Simulation summary

## a-InGaZnO4 (low density, 5.53 g/cc), In atom (bonded to 5 O; 3.36 Å from the defect) at interstitial H (charge -1; as a hydroxyl; nearest metals Zn at 2.4 Å, Zn at 2.6 Å, In at 2.8 Å, Zn at 3.2 Å and In at 3.3 Å)
r²SCAN results
remark: not checked against measurements; a learned potential made the glass; metals trap two of the electrons, and in HSE06 such forms are almost never as stable as charge +1; without the cell's charged background, about 0.2 eV higher per unit of positive charge; with the core hole its sign may differ
initial-state In 1s binding-energy shift (relative to its element's mean in the defect-free film): -0.12 eV
initial-state In 1s binding-energy shift (relative to the same atom without the defect): -0.03 eV